Relaxed structures from a DFT study of interstitial H near the interface of amorphous SiO2 on monolayer MoS2

They can include metastable forms and reference structures, such as a clean host or a free molecule. Learned potentials proposed many of the starting structures, and made any amorphous part.

A periodic cell (H9Mo16O86S32Si41, charge -1), relaxed in r2SCAN+rVV10:
184
Lattice="12.6898 0 0 0 10.9897 0 0 0 22.2049" pbc="T T T"
S 2.435 2.689 1.563
S 5.608 2.683 1.56
S 8.783 2.676 1.552
S 11.957 2.682 1.553
S 0.855 5.436 1.562
S 4.021 5.43 1.568
S 7.193 5.424 1.557
S 10.372 5.429 1.554
S 2.446 8.177 1.6
S 5.605 8.178 1.564
S 8.784 8.182 1.556
S 11.95 8.17 1.566
S 0.852 10.926 1.567
S 4.017 10.925 1.566
S 7.188 10.924 1.558
S 10.368 10.917 1.55
Mo 0.851 1.769 3.117
Mo 4.022 1.771 3.116
Mo 7.197 1.766 3.113
Mo 10.368 1.762 3.108
Mo 2.436 4.516 3.125
Mo 5.608 4.511 3.118
Mo 8.787 4.508 3.108
Mo 11.954 4.517 3.109
Mo 0.845 7.259 3.129
Mo 4.032 7.255 3.131
Mo 7.201 7.26 3.107
Mo 10.363 7.258 3.115
Mo 2.436 10.019 3.134
Mo 5.606 10.012 3.122
Mo 8.777 10.004 3.109
Mo 11.952 10.005 3.115
S 2.435 2.682 4.679
S 5.612 2.681 4.675
S 8.788 2.678 4.67
S 11.952 2.69 4.653
S 0.842 5.426 4.683
S 4.027 5.423 4.684
S 7.203 5.427 4.667
S 10.364 5.425 4.666
S 2.437 8.178 4.687
S 5.625 8.173 4.67
S 8.776 8.173 4.67
S 11.944 8.177 4.68
S 0.84 10.931 4.684
S 4.024 10.939 4.679
S 7.196 10.927 4.673
S 10.356 10.914 4.653
O 10.96 1.339 7.14
H 4.697 8.501 7.277
O 4.602 9.444 7.436
H 10.823 0.463 7.517
O 10.859 3.906 7.64
H 11.941 6.697 7.712
H 10.162 8.223 7.712
O 9.653 9.057 7.739
O 10.983 6.585 7.792
O 0.542 2.632 7.851
Si 11.604 2.527 8.037
O 7.191 9.91 8.012
Si 5.648 10.127 8.472
O 5.228 0.693 8.553
Si 10.633 5.198 8.617
H 0.749 5.312 8.717
Si 8.387 9.083 8.745
O 3.042 2.161 8.79
O 9.05 5.274 8.977
O 7.881 7.602 9.141
Si 1.489 2.396 9.172
Si 4.497 1.836 9.428
O 5.439 3.142 9.415
O 6.395 5.502 9.464
O 11.342 2.211 9.618
Si 7.873 6.104 9.721
O 0.925 0.967 9.801
O 11.541 5.042 9.919
O 5.569 9.453 9.935
O 8.763 9.834 10.123
Si 0.516 5.08 10.235
O 1.249 3.561 10.26
Si 5.39 4.516 10.262
O 3.873 5.04 10.287
Si 12.142 1.102 10.484
O 1.613 6.35 10.507
O 11.218 10.754 10.46
O 3.938 7.555 10.701
O 4.383 1.447 10.997
O 9.12 1.246 11.133
Si 3.089 6.228 11.063
Si 4.604 8.932 11.107
Si 9.708 10.713 11.057
O 8.046 5.988 11.327
O 3.444 10.036 11.377
O 5.796 4.364 11.834
O 12.419 1.512 12.032
O 0.153 5.124 11.995
O 10.464 6.187 11.967
Si 3.732 0.471 12.101
O 9.203 3.702 12.167
Si 9.143 5.338 12.31
O 7.014 2.19 12.392
Si 8.643 2.194 12.359
O 5.539 8.78 12.43
O 0.739 10.128 12.528
O 2.38 1.163 12.638
O 9.706 10.114 12.571
O 3.146 5.999 12.685
Si 11.898 6.168 12.733
O 12.479 7.692 12.752
Si 0.847 0.719 12.888
Si 6.059 3.327 13.03
O 4.784 0.133 13.299
Si 0.672 8.812 13.461
Si 5.798 9.888 13.586
O 7.311 10.418 13.621
O 9.1 1.396 13.721
O 4.678 2.789 13.7
O 2.189 8.259 13.713
Si 8.877 10.767 13.812
O 8.853 5.635 13.873
Si 2.767 6.777 14.039
O 6.874 3.963 14.293
O 11.45 5.92 14.308
O 0.505 0.936 14.448
O 1.612 6.039 14.932
O 4.134 6.891 14.929
O 0.063 9.336 14.895
Si 9.974 6.06 14.959
O 5.502 9.194 15.01
Si 4.09 2.869 15.211
O 2.838 3.855 15.232
O 9.409 10.157 15.198
O 9.462 7.524 15.448
Si 0.306 10.786 15.578
O 3.605 1.425 15.747
Si 6.797 3.73 15.89
Si 4.809 8.013 15.863
Si 1.828 4.843 15.996
O 5.231 3.456 16.221
O 9.966 5.046 16.228
Si 9.326 8.922 16.232
O 7.655 2.419 16.358
O 11.79 0.291 16.495
O 0.535 3.972 16.494
O 1.655 10.743 16.47
O 7.401 4.976 16.744
O 3.661 8.703 16.776
O 5.939 7.431 16.895
Si 2.705 0.872 16.969
O 7.927 9.109 17.069
O 10.587 8.955 17.231
Si 8.893 4.983 17.43
O 2.489 5.453 17.358
O 9.633 1.176 17.603
O 1.924 2.08 17.704
Si 8.399 2.184 17.791
Si 11.191 0.884 17.86
Si 0.648 3.081 17.868
Si 6.715 8.432 17.931
O 3.674 0.121 18.021
O 12.008 2.24 18.231
Si 3.896 9.51 18.16
O 8.999 3.614 18.289
O 9.204 6.235 18.382
O 5.501 9.377 18.52
H 6.783 0.92 18.727
O 0.033 8.567 18.734
Si 11.198 9.129 18.712
O 7.357 1.667 18.917
Si 2.153 5.284 18.948
O 11.286 10.732 19.021
O 1.017 4.111 19.066
O 2.779 8.94 19.185
O 7.438 7.846 19.259
H 4.024 4.182 19.48
O 1.585 6.643 19.578
Si 8.927 7.262 19.601
Si 1.363 8.241 19.619
O 10.144 8.346 19.683
O 3.496 4.925 19.78
O 8.907 6.542 21.043
O 0.972 8.769 21.092
H 8.124 6.054 21.315
H 1.631 8.679 21.791

A periodic cell (H9Mo16O86S32Si41, charge +1), relaxed in r2SCAN+rVV10:
184
Lattice="12.6898 0 0 0 10.9897 0 0 0 22.2049" pbc="T T T"
S 2.541 2.682 1.57
S 5.721 2.684 1.628
S 8.899 2.67 1.563
S 12.067 2.674 1.554
S 0.969 5.429 1.564
S 4.135 5.44 1.582
S 7.299 5.431 1.577
S 10.476 5.423 1.556
S 2.556 8.175 1.598
S 5.718 8.183 1.58
S 8.895 8.181 1.563
S 12.058 8.165 1.566
S 0.962 10.92 1.572
S 4.124 10.921 1.577
S 7.308 10.918 1.571
S 10.48 10.912 1.559
Mo 4.091 1.745 3.141
Mo 7.353 1.739 3.141
Mo 0.956 1.765 3.125
Mo 10.486 1.758 3.119
Mo 2.549 4.512 3.134
Mo 8.895 4.505 3.122
Mo 12.064 4.511 3.109
Mo 0.955 7.255 3.128
Mo 4.136 7.263 3.146
Mo 7.318 7.266 3.124
Mo 10.475 7.254 3.118
Mo 2.544 10.01 3.144
Mo 5.719 10.016 3.139
Mo 8.894 9.997 3.125
Mo 12.063 9.998 3.12
Mo 5.719 4.561 3.152
S 5.724 2.675 4.604
S 2.519 2.682 4.697
S 8.927 2.677 4.691
S 12.064 2.69 4.66
S 0.948 5.423 4.684
S 4.118 5.445 4.707
S 7.331 5.448 4.693
S 10.48 5.423 4.669
S 2.535 8.175 4.695
S 5.735 8.181 4.688
S 8.9 8.169 4.682
S 12.056 8.169 4.683
S 0.944 10.924 4.691
S 4.121 10.917 4.699
S 7.323 10.903 4.698
S 10.479 10.908 4.666
H 5.724 2.663 5.963
O 11.01 1.425 7.148
H 4.538 8.51 7.315
O 4.518 9.465 7.417
H 10.732 0.592 7.543
H 11.921 6.902 7.585
O 10.915 4.013 7.674
H 10.139 8.341 7.699
O 9.595 9.148 7.717
O 11.007 6.702 7.812
O 0.558 2.756 7.911
O 7.112 9.881 7.998
Si 11.616 2.609 8.068
Si 5.576 10.104 8.472
O 5.186 0.68 8.582
Si 10.782 5.309 8.652
Si 8.335 9.097 8.733
O 3.027 2.168 8.828
O 7.913 7.58 9.106
Si 1.478 2.361 9.205
O 9.272 5.349 9.207
O 5.444 3.126 9.402
Si 4.486 1.834 9.472
O 6.561 5.401 9.464
O 11.331 2.289 9.646
O 0.853 0.945 9.762
O 11.953 5.176 9.752
Si 7.967 6.13 9.791
O 5.493 9.393 9.913
O 8.678 9.837 10.122
O 3.99 5.113 10.231
Si 5.479 4.498 10.261
O 1.26 3.498 10.355
O 1.608 6.093 10.427
O 11.129 10.777 10.401
Si 12.075 1.098 10.47
O 3.708 7.635 10.633
Si 0.538 4.908 10.707
O 4.348 1.5 11.043
Si 3.105 6.204 11.022
O 9.049 1.245 11.129
Si 4.481 8.952 11.081
Si 9.634 10.714 11.05
O 3.377 10.109 11.32
O 8.056 6.081 11.405
O 5.812 4.351 11.842
O 12.373 1.498 12.01
O 10.505 5.979 11.99
Si 3.68 0.498 12.123
O 9.076 3.672 12.183
O 0.138 5.021 12.286
O 6.918 2.134 12.407
Si 8.542 2.152 12.377
Si 9.087 5.295 12.368
O 5.385 8.737 12.41
O 0.671 10.1 12.503
O 2.306 1.163 12.641
O 3.096 5.994 12.636
O 9.675 10.102 12.555
O 12.461 7.632 12.741
Si 0.78 0.688 12.888
Si 11.827 6.154 12.906
Si 6 3.3 13.052
O 4.721 0.105 13.304
Si 0.631 8.793 13.453
O 7.249 10.335 13.526
Si 5.723 9.838 13.563
O 9.008 1.346 13.724
O 4.593 2.792 13.682
O 2.155 8.248 13.665
Si 8.799 10.712 13.795
O 8.813 5.614 13.917
Si 2.727 6.766 14.014
O 6.815 3.921 14.317
O 0.406 0.896 14.435
O 11.352 6.013 14.451
O 1.54 6.031 14.867
O 4.079 6.867 14.913
O 0.006 9.295 14.877
O 5.463 9.149 14.989
Si 9.848 6.059 15.073
Si 3.994 2.864 15.195
O 2.747 3.856 15.189
O 9.303 10.103 15.186
O 9.271 7.492 15.542
Si 0.222 10.748 15.575
O 3.504 1.414 15.709
Si 6.7 3.697 15.921
Si 4.75 7.991 15.861
Si 1.737 4.841 15.957
O 5.123 3.451 16.214
O 9.862 5.014 16.306
Si 9.194 8.923 16.28
O 7.53 2.375 16.391
O 0.441 3.97 16.442
O 11.698 0.234 16.486
O 1.575 10.72 16.453
O 3.592 8.7 16.746
O 7.301 4.939 16.782
Si 2.616 0.864 16.943
O 5.866 7.421 16.91
O 7.809 9.157 17.116
O 2.385 5.467 17.314
O 10.473 8.938 17.254
Si 8.776 4.932 17.503
O 9.543 1.147 17.568
O 1.828 2.078 17.659
Si 11.099 0.863 17.839
Si 8.291 2.12 17.813
Si 0.549 3.076 17.819
O 3.589 0.119 17.995
Si 6.612 8.432 17.962
Si 3.798 9.507 18.138
O 11.913 2.228 18.178
O 8.871 3.552 18.34
O 9.087 6.173 18.467
O 5.388 9.363 18.542
H 6.686 0.83 18.727
Si 11.086 9.125 18.735
O 12.602 8.548 18.774
O 7.278 1.557 18.94
Si 2.054 5.279 18.906
O 0.914 4.11 19.015
O 11.188 10.731 19.023
O 2.668 8.939 19.148
O 7.34 7.837 19.281
H 3.955 4.206 19.37
O 1.491 6.63 19.559
Si 8.823 7.254 19.64
Si 1.272 8.226 19.609
O 3.401 4.905 19.726
O 10.032 8.346 19.713
O 8.79 6.57 21.107
O 0.951 8.746 21.112
H 8.097 5.923 21.265
H 1.713 8.831 21.692

A periodic cell (H9Mo16O86S32Si41, charge -1), relaxed in r2SCAN+rVV10:
184
Lattice="12.6898 0 0 0 10.9897 0 0 0 22.2049" pbc="T T T"
S 0.795 0.08 1.533
S 7.129 0.093 1.546
S 10.311 0.076 1.523
S 11.902 2.813 1.539
S 0.795 5.563 1.521
S 3.932 5.581 1.466
S 7.173 5.572 1.468
S 10.325 5.553 1.531
S 2.378 8.32 1.541
S 5.553 8.321 1.506
S 8.739 8.325 1.504
S 11.891 8.313 1.527
S 3.965 0.094 1.551
S 2.401 2.81 1.552
S 5.555 2.784 1.551
S 8.708 2.801 1.552
Mo 5.547 4.681 2.944
Mo 7.155 7.391 3.042
Mo 0.803 1.899 3.097
Mo 10.309 1.895 3.094
Mo 8.719 4.649 3.074
Mo 2.392 4.662 3.075
Mo 11.909 4.653 3.084
Mo 0.788 7.392 3.082
Mo 3.966 7.384 3.056
Mo 10.309 7.398 3.072
Mo 2.374 10.142 3.089
Mo 5.55 10.135 3.084
Mo 8.726 10.13 3.071
Mo 11.896 10.144 3.082
Mo 4 1.897 3.152
Mo 7.111 1.892 3.154
S 10.297 0.049 4.624
S 11.903 2.825 4.63
S 4.013 5.534 4.599
S 7.098 5.536 4.589
S 0.806 5.567 4.642
S 10.307 5.567 4.626
S 2.386 8.293 4.635
S 5.563 8.277 4.598
S 8.716 8.293 4.627
S 11.892 8.31 4.637
S 3.959 0.039 4.654
S 7.145 0.027 4.654
S 0.789 0.066 4.651
S 2.376 2.836 4.657
S 8.738 2.828 4.66
S 5.554 2.624 4.91
H 5.558 1.506 5.777
H 4.992 8.899 6.676
H 10.97 6.406 6.763
O 11.054 1.336 7.176
O 4.668 9.449 7.403
H 10.882 0.441 7.487
O 10.946 3.915 7.7
O 10.982 6.574 7.72
H 10.307 8.344 7.757
O 9.769 9.151 7.833
O 0.614 2.675 7.923
Si 11.67 2.519 8.064
O 7.249 9.857 8.057
Si 5.693 10.063 8.472
Si 10.805 5.234 8.631
O 5.294 0.628 8.706
Si 8.463 9.058 8.777
O 3.103 2.128 8.879
O 8.05 7.53 9.121
Si 1.544 2.321 9.21
O 9.327 5.239 9.302
Si 4.567 1.806 9.514
O 5.515 3.106 9.457
O 6.604 5.402 9.508
O 11.404 2.235 9.665
O 11.981 5.184 9.745
O 0.94 0.91 9.813
Si 8.036 6.085 9.812
O 5.561 9.311 9.9
O 8.76 9.765 10.204
O 1.298 3.483 10.339
Si 5.531 4.484 10.291
O 4.037 5.084 10.282
Si 12.154 1.062 10.495
O 1.65 6.074 10.456
O 11.216 10.733 10.458
Si 0.568 4.891 10.681
O 3.738 7.61 10.709
O 4.415 1.512 11.104
Si 3.141 6.173 11.056
Si 4.555 8.921 11.077
Si 9.719 10.672 11.093
O 9.125 1.203 11.165
O 3.47 10.099 11.328
O 8.098 6.061 11.437
O 5.868 4.337 11.881
O 12.446 1.467 12.042
O 10.548 5.978 12.008
Si 3.758 0.476 12.148
O 9.143 3.647 12.201
O 0.171 4.984 12.273
O 6.983 2.11 12.417
Si 8.608 2.127 12.392
Si 9.139 5.273 12.378
O 5.463 8.716 12.413
O 0.748 10.064 12.533
O 9.768 10.088 12.613
O 2.381 1.122 12.687
O 3.123 5.947 12.675
O 12.532 7.599 12.764
Si 0.852 0.655 12.913
Si 11.883 6.124 12.905
Si 6.061 3.269 13.07
O 4.787 0.068 13.341
Si 0.696 8.758 13.482
O 7.319 10.317 13.533
Si 5.797 9.804 13.571
O 4.659 2.758 13.713
O 2.215 8.211 13.716
O 9.063 1.335 13.755
Si 8.864 10.7 13.825
O 8.871 5.578 13.933
Si 2.786 6.726 14.053
O 6.885 3.869 14.341
O 0.472 0.862 14.46
O 11.414 5.981 14.455
O 1.613 5.999 14.933
O 4.153 6.83 14.933
O 0.059 9.264 14.901
O 5.562 9.095 14.994
Si 9.91 6.034 15.079
Si 4.065 2.823 15.227
O 2.826 3.827 15.236
O 9.34 10.094 15.226
O 9.334 7.474 15.533
Si 0.279 10.717 15.6
O 3.559 1.376 15.732
Si 6.776 3.646 15.945
Si 4.832 7.956 15.876
Si 1.819 4.806 16.019
O 5.203 3.39 16.242
O 9.93 4.992 16.311
Si 9.249 8.892 16.299
O 7.617 2.333 16.422
O 11.752 0.217 16.498
O 0.518 3.932 16.488
O 1.63 10.685 16.48
O 3.674 8.682 16.744
O 7.372 4.898 16.792
O 5.934 7.379 16.935
Si 2.679 0.822 16.971
O 7.868 9.11 17.142
O 10.539 8.914 17.249
O 2.465 5.412 17.38
Si 8.847 4.912 17.515
O 9.609 1.103 17.623
O 1.895 2.033 17.694
Si 11.168 0.817 17.874
Si 8.371 2.098 17.854
Si 0.619 3.032 17.864
O 3.657 0.077 18.013
Si 6.677 8.385 17.998
O 11.981 2.184 18.207
Si 3.862 9.463 18.157
O 8.964 3.532 18.346
O 9.148 6.174 18.444
O 5.451 9.318 18.563
O 12.682 8.489 18.695
Si 11.167 9.067 18.732
H 6.819 0.785 18.851
O 7.35 1.573 18.987
Si 2.121 5.228 18.977
O 11.28 10.672 19.033
O 0.983 4.054 19.065
O 2.722 8.886 19.137
O 7.405 7.803 19.316
O 1.554 6.596 19.577
Si 1.316 8.191 19.608
Si 8.889 7.207 19.67
O 10.112 8.291 19.697
H 3.786 3.963 19.815
O 3.449 4.861 19.815
O 0.903 8.758 21.049
O 8.896 6.48 21.09
H 8.101 6.171 21.541
H 1.511 8.662 21.798

A periodic cell (H9Mo16O86S32Si41, net moment 1 μB), relaxed in r2SCAN+rVV10:
184
Lattice="12.6898 0 0 0 10.9897 0 0 0 22.2049" pbc="T T T"
S 4.038 0.002 1.489
S 8.805 2.739 1.504
S 11.971 2.744 1.502
S 2.452 2.759 1.517
S 5.632 2.753 1.517
S 0.882 5.482 1.531
S 7.203 5.469 1.534
S 10.389 5.481 1.516
S 2.442 8.245 1.504
S 5.653 8.247 1.473
S 8.806 8.232 1.51
S 11.963 8.22 1.518
S 0.856 10.988 1.497
S 7.221 10.988 1.492
S 10.387 10.975 1.497
S 4.04 5.473 1.56
Mo 4.051 7.363 2.999
Mo 5.632 10.076 3.042
Mo 0.863 1.819 3.059
Mo 4.042 1.821 3.056
Mo 7.224 1.817 3.06
Mo 10.388 1.817 3.059
Mo 2.453 4.557 3.116
Mo 5.629 4.552 3.113
Mo 8.806 4.56 3.073
Mo 11.973 4.57 3.069
Mo 0.867 7.314 3.077
Mo 7.221 7.314 3.062
Mo 10.382 7.314 3.071
Mo 2.449 10.08 3.052
Mo 8.797 10.06 3.055
Mo 11.97 10.061 3.059
S 2.445 2.702 4.629
S 5.641 2.7 4.629
S 8.809 2.725 4.626
S 11.972 2.739 4.606
S 0.85 5.491 4.646
S 7.234 5.49 4.636
S 10.385 5.481 4.624
S 2.471 8.24 4.603
S 5.627 8.233 4.587
S 8.795 8.234 4.623
S 11.968 8.235 4.63
S 0.863 10.979 4.619
S 4.04 10.986 4.599
S 7.212 10.974 4.613
S 10.377 10.968 4.602
S 4.043 5.359 4.798
H 4.04 4.357 5.763
H 4.905 8.836 6.773
O 11.111 1.372 7.126
H 11.809 6.719 7.251
O 4.619 9.566 7.333
H 10.786 0.544 7.496
O 10.962 3.967 7.67
H 10.224 8.367 7.709
O 11.013 6.649 7.787
O 9.697 9.182 7.769
O 0.619 2.734 7.92
Si 11.676 2.566 8.049
O 7.191 9.881 8.019
Si 5.644 10.103 8.457
Si 10.817 5.265 8.638
O 5.269 0.663 8.72
Si 8.412 9.097 8.748
O 3.086 2.151 8.862
O 8.012 7.568 9.096
Si 1.532 2.335 9.214
O 9.319 5.308 9.234
O 5.489 3.15 9.438
Si 4.546 1.849 9.522
O 6.603 5.423 9.484
O 11.377 2.247 9.63
O 0.907 0.917 9.77
O 11.978 5.133 9.755
Si 8.026 6.124 9.79
O 5.502 9.288 9.843
O 8.716 9.818 10.161
Si 5.523 4.524 10.284
O 4.041 5.152 10.256
O 1.295 3.467 10.369
O 1.629 6.063 10.436
O 11.176 10.75 10.421
Si 12.125 1.07 10.465
Si 0.563 4.875 10.707
O 3.654 7.665 10.717
Si 3.114 6.202 11.05
O 9.1 1.238 11.142
O 4.387 1.58 11.111
Si 4.51 8.96 11.058
Si 9.681 10.704 11.068
O 3.457 10.168 11.287
O 8.105 6.09 11.409
O 5.854 4.375 11.871
O 12.417 1.478 12.007
O 10.55 5.99 11.991
Si 3.732 0.528 12.144
O 9.127 3.675 12.181
O 0.165 4.994 12.291
O 6.962 2.147 12.403
Si 8.586 2.157 12.377
Si 9.135 5.299 12.365
O 5.437 8.764 12.377
O 0.735 10.085 12.512
O 9.725 10.109 12.58
O 2.346 1.159 12.675
O 3.095 5.956 12.661
O 12.528 7.617 12.739
Si 0.82 0.677 12.894
Si 11.875 6.147 12.902
Si 6.045 3.306 13.065
O 4.756 0.104 13.331
Si 0.686 8.779 13.462
O 7.288 10.35 13.523
Si 5.766 9.838 13.553
O 9.044 1.359 13.733
O 4.642 2.799 13.708
O 2.205 8.232 13.694
Si 8.836 10.725 13.805
O 8.861 5.612 13.916
Si 2.764 6.743 14.039
O 6.877 3.905 14.331
O 0.421 0.884 14.436
O 11.399 6.025 14.449
O 1.589 6.026 14.923
O 4.136 6.838 14.909
O 0.043 9.282 14.88
O 5.523 9.115 14.967
Si 9.894 6.066 15.071
Si 4.053 2.866 15.227
O 2.802 3.854 15.234
O 9.327 10.117 15.2
O 9.307 7.499 15.533
Si 0.268 10.735 15.579
O 3.568 1.414 15.739
Si 4.807 7.968 15.849
Si 6.76 3.686 15.936
Si 1.796 4.836 16.013
O 5.187 3.452 16.23
O 9.925 5.02 16.3
Si 9.217 8.924 16.282
O 7.581 2.359 16.412
O 1.641 10.704 16.423
O 11.763 0.22 16.512
O 0.499 3.964 16.49
O 3.646 8.684 16.723
O 7.372 4.929 16.786
O 5.917 7.398 16.902
Si 2.667 0.844 16.955
O 7.83 9.149 17.114
O 10.492 8.944 17.254
O 2.442 5.459 17.372
Si 8.847 4.924 17.505
O 9.6 1.129 17.578
O 1.857 2.036 17.675
Si 8.355 2.111 17.828
Si 11.153 0.845 17.863
Si 0.601 3.053 17.859
O 3.625 0.079 18.005
Si 6.65 8.406 17.966
Si 3.831 9.466 18.134
O 11.957 2.214 18.207
O 8.959 3.541 18.331
O 9.156 6.168 18.462
O 5.415 9.314 18.553
H 6.657 0.94 18.744
O 12.64 8.522 18.697
Si 11.127 9.106 18.728
O 7.361 1.551 18.97
Si 2.094 5.262 18.955
O 11.24 10.708 19.038
O 0.968 4.077 19.061
O 2.694 8.875 19.118
O 7.39 7.811 19.276
O 1.479 6.604 19.595
Si 8.873 7.233 19.646
Si 1.278 8.208 19.588
O 3.48 4.856 19.682
O 10.085 8.322 19.711
H 3.505 4.807 20.64
O 0.897 8.792 21.043
O 8.841 6.545 21.102
H 8.083 6.005 21.343
H 1.572 8.756 21.732

A periodic cell (H9Mo16O86S32Si41, charge +1), relaxed in r2SCAN+rVV10:
184
Lattice="12.6898 0 0 0 10.9897 0 0 0 22.2049" pbc="T T T"
S 8.916 2.644 1.539
S 12.082 2.649 1.526
S 2.56 2.655 1.538
S 0.986 5.403 1.534
S 10.492 5.398 1.532
S 12.073 8.135 1.541
S 8.912 8.156 1.543
S 0.979 10.889 1.543
S 4.144 10.891 1.544
S 7.328 10.891 1.546
S 10.494 10.885 1.534
S 5.74 2.658 1.6
S 4.153 5.414 1.553
S 7.317 5.406 1.554
S 2.575 8.142 1.554
S 5.735 8.155 1.555
Mo 0.974 1.739 3.093
Mo 4.107 1.716 3.11
Mo 7.37 1.712 3.116
Mo 10.504 1.732 3.094
Mo 2.566 4.484 3.103
Mo 5.735 4.534 3.126
Mo 8.912 4.478 3.098
Mo 12.082 4.484 3.082
Mo 0.978 7.23 3.097
Mo 4.148 7.238 3.119
Mo 7.335 7.24 3.103
Mo 10.492 7.227 3.096
Mo 2.564 9.973 3.107
Mo 5.737 9.989 3.11
Mo 8.912 9.971 3.103
Mo 12.079 9.969 3.092
S 5.738 2.647 4.575
S 12.085 2.663 4.633
S 10.5 5.395 4.645
S 10.5 10.883 4.643
S 2.536 2.653 4.665
S 8.944 2.65 4.666
S 0.968 5.397 4.652
S 4.132 5.417 4.678
S 7.346 5.42 4.669
S 2.551 8.149 4.667
S 8.918 8.143 4.661
S 12.077 8.141 4.655
S 5.748 8.155 4.662
S 0.966 10.894 4.654
S 4.135 10.888 4.665
S 7.338 10.877 4.674
H 5.734 2.633 5.934
O 11.002 1.429 7.146
H 4.573 8.53 7.267
O 4.525 9.479 7.408
H 10.738 0.587 7.532
H 11.897 6.885 7.543
O 10.91 4.012 7.682
H 10.132 8.341 7.703
O 9.592 9.15 7.725
O 10.991 6.698 7.808
O 0.553 2.753 7.919
O 7.111 9.891 8.011
Si 11.61 2.607 8.072
Si 5.572 10.109 8.477
O 5.179 0.684 8.599
Si 10.774 5.309 8.656
Si 8.332 9.101 8.742
O 3.022 2.173 8.844
O 7.907 7.583 9.11
Si 1.471 2.363 9.215
O 9.265 5.351 9.217
O 5.441 3.13 9.423
Si 4.481 1.838 9.488
O 6.552 5.405 9.48
O 11.324 2.285 9.65
O 0.849 0.947 9.775
O 11.945 5.182 9.758
Si 7.961 6.134 9.799
O 5.479 9.389 9.913
O 8.676 9.834 10.134
Si 5.474 4.502 10.281
O 3.984 5.113 10.257
O 1.248 3.501 10.363
O 1.602 6.096 10.439
O 11.124 10.778 10.416
Si 12.07 1.099 10.48
Si 0.529 4.913 10.713
O 3.7 7.635 10.658
Si 3.096 6.205 11.042
O 9.04 1.246 11.139
O 4.345 1.505 11.06
Si 4.476 8.955 11.091
Si 9.628 10.716 11.061
O 3.373 10.113 11.333
O 8.052 6.09 11.413
O 5.812 4.358 11.864
O 12.366 1.501 12.021
O 10.499 5.986 11.999
Si 3.674 0.502 12.137
O 9.067 3.678 12.189
O 0.13 5.026 12.293
O 6.91 2.137 12.422
Si 8.534 2.156 12.385
Si 9.081 5.301 12.375
O 5.387 8.748 12.417
O 0.667 10.104 12.519
O 9.668 10.107 12.567
O 2.3 1.169 12.652
O 3.079 5.994 12.656
O 12.457 7.638 12.757
Si 0.775 0.694 12.9
Si 11.822 6.16 12.914
Si 5.996 3.304 13.072
O 4.712 0.11 13.322
Si 0.627 8.799 13.47
O 7.243 10.347 13.54
Si 5.718 9.846 13.574
O 9.005 1.354 13.734
O 4.585 2.808 13.707
O 2.15 8.252 13.686
Si 8.794 10.721 13.806
O 8.806 5.619 13.924
Si 2.719 6.77 14.035
O 6.82 3.912 14.338
O 0.405 0.905 14.448
O 11.347 6.018 14.459
O 1.534 6.04 14.897
O 4.076 6.869 14.928
O 0.003 9.305 14.895
O 5.462 9.15 14.998
Si 9.842 6.063 15.079
Si 3.998 2.872 15.225
O 9.298 10.111 15.197
O 2.775 3.893 15.254
O 9.266 7.497 15.551
Si 0.213 10.761 15.59
O 3.48 1.426 15.72
Si 6.715 3.682 15.941
Si 4.75 7.994 15.872
Si 1.737 4.865 16.002
O 5.143 3.419 16.245
O 9.862 5.015 16.309
Si 9.19 8.928 16.288
O 7.562 2.37 16.411
O 11.681 0.253 16.49
O 0.451 3.974 16.475
O 1.556 10.738 16.485
O 7.304 4.93 16.802
O 3.592 8.705 16.756
O 5.866 7.425 16.922
Si 2.609 0.875 16.965
O 7.807 9.161 17.127
O 10.475 8.945 17.257
O 2.351 5.515 17.365
Si 8.783 4.934 17.513
O 9.545 1.131 17.638
O 1.838 2.089 17.702
Si 8.303 2.126 17.846
Si 11.109 0.858 17.865
Si 0.553 3.082 17.853
O 3.592 0.124 18.004
Si 6.612 8.435 17.975
Si 3.795 9.511 18.147
O 11.922 2.224 18.206
O 8.893 3.559 18.357
O 9.094 6.184 18.465
O 5.383 9.36 18.558
Si 11.106 9.109 18.731
H 6.678 0.863 18.761
O 12.621 8.523 18.753
O 7.269 1.593 18.968
Si 2.041 5.291 18.957
O 11.236 10.713 19.035
O 0.903 4.118 19.053
O 2.649 8.957 19.149
O 7.348 7.845 19.292
H 3.949 4.212 19.377
Si 8.832 7.257 19.644
Si 1.275 8.225 19.634
O 1.487 6.63 19.651
O 10.05 8.341 19.715
O 3.396 4.902 19.753
O 8.803 6.565 21.106
O 0.988 8.706 21.161
H 8.096 5.936 21.274
H 1.121 9.638 21.356
